{"formula": "cubic Y2O3", "case": "Cl substituting for O (Cl_O)", "xc": "r2SCAN", "remark": "this charge state isn't settled", "distance from the Cl atom to its nearest neighbour, Y (charge 0) [Å]": 2.53, "displacement of the Cl atom from the lattice site (charge 0) [Å]": 0.36}